aluminum tantalate (space group C2/m, monoclinic) by PBE → shortest distance between two atoms 1.822 Å
1T-tin diselenide, ultrathin sheet, 2 layers thick by HSEsol → ionization energy 6.51 eV
MgCdZn4O6 (space group P3) by MACE-MPA-0 (machine-learned potential) → bulk modulus 115 GPa
TiCrC2 (space group R-3m) by MACE-MPA-0 (machine-learned potential) → formation energy -0.47 eV/atom